PET-OMAD-S (machine-learned potential) gives Cl6CsNa2Y in R3, no. 146 an arithmetic mean of the Voigt and Reuss shear moduli of 6.82 GPa, an E_Hill of 17.86 GPa, an elastic modulus C11 of 23.64 GPa, an elastic modulus C12 of 12.03 GPa, an elastic modulus C13 of 10.09 GPa and an elastic modulus C33 of 29.02 GPa.